Simulation summary

* tetradymite (Bi₁₄Te₁₃S₈) (No. 148), at 300 K: r2SCAN+rVV10 frequency below which heat is carried (50%) 21 cm-1, frequency below which heat is carried (90%) 35 cm-1
* AgBiCu₂F₈ (No. 97): r2SCAN and HSE06 electronic permittivity 2.78, ionic permittivity 7.53, refractive index 1.67, birefringence 0.021, reflectance below the gap 0.063, electronic polarisability 14.3 Å³ per formula unit